{"formula": "Au2SiO3", "sg": "C2/c", "xc": "HSE06", "computed bandgap energy [eV]": 2.5}
{"formula": "Dy6PtCl10", "sg": "P-1", "xc": "HSE06", "remark": "4f levels left out", "computed bandgap energy [eV]": 1.1}
{"formula": "Ba8HfIr4Ta3O24", "sg": "Pm-3m", "xc": "r²SCAN", "computed bandgap energy [eV]": 0.0}
{"formula": "Zn2GaTaN4", "sg": "Pbca", "xc": "HSE06", "computed bandgap energy [eV]": 3.4}